DFT results

formula & space group & system & method & remark & result \\
\hline
Sb4SeTe5 & P1 & - & HSE06@PBE & - & calculated widest gap near the Fermi level 0.584 eV; calculated gap between filled and empty levels 0.584 eV \\
rhombohedral ordered Cd$_{0.5}$Hg$_{0.5}$Se$_{0.5}$Te$_{0.5}$(11$\bar{2}$0) surface & R3m, rhombohedral & 4.5 Å thick layer & DFT (PBEsol) & - & mean distance to the nearest neighbour 2.621 Å; distance between the film's outermost nuclei 2.987 Å; shortest distance between two atoms 2.561 Å \\
orthorhombic TiPdSi$_2$(010) surface & Pmc2$_1$, orthorhombic & 9.5 Å thick layer & r2SCAN meta-GGA & - & work function 4.69 eV \\
LaRu2P2 & I4/mmm & (100) surface, 8.1 Å film & r2SCAN meta-GGA & doubtful: it includes the strain energy of another functional's geometry & surface energy 1.67 J/m² \\
monoclinic ZrSn$_2$SiO$_8$ & Cm, monoclinic & - & DFT (PBE) & - & formation energy -2.12 eV per atom \\
monoclinic NbO8Ti2W & Pm, no. 6 & neutral O-site vacancy (V_O) (site 4 of 8), supercell of 24 atoms & r2SCAN meta-GGA & - & density of states within about 0.4 eV of the Fermi level 0.322 states/eV per atom \\
In3NAs2 & P3m1 & O substituting for N, 1 in 4 & revTPSS & - & density of states within about 0.4 eV of the Fermi level 0.122 states/eV per atom \\
Pb2SnS2Te & P3m1 & - & PET-MAD-S 1.6 (machine-learned potential) & - & shear modulus (Hill average) 23.80 GPa; Young's modulus (Hill average) 61.49 GPa; elastic constant C11 77.85 GPa; elastic constant C12 30.93 GPa; elastic constant C13 38.99 GPa; elastic constant C33 68.97 GPa \\
tetragonal ordered Hf$_{0.5}$Zr$_{0.5}$O$_2$ & P$\bar{4}$m2, tetragonal & neutral hafnium vacancy, 24-atom supercell & DFT (PBE) & - & net spin moment of the cell 4 μB; largest spin moment on one atom 0.708 μB \\
Be2PI & R3m & sheet, 1 layer & PET-MAD-S 1.6+D3(BJ) (machine-learned potential) & - & cleavage energy 0.31 J/m² \\
hexagonal lanthanum(III) oxide & P$\bar{3}$m1, trigonal & cerium at the lanthanum position, 1/12 substitution & DFT (PBEsol) & - & substitution energy 0.68 eV \\
monoclinic ordered In$_{0.2}$Al$_{0.5}$Ga$_{0.3}$N & Pm, monoclinic & - & AM05 & doubtful: it includes the strain energy of another functional's geometry & energy of mixing from InAl4N5 and InGa4N5 in the R-3m structure 16.18 meV/atom \\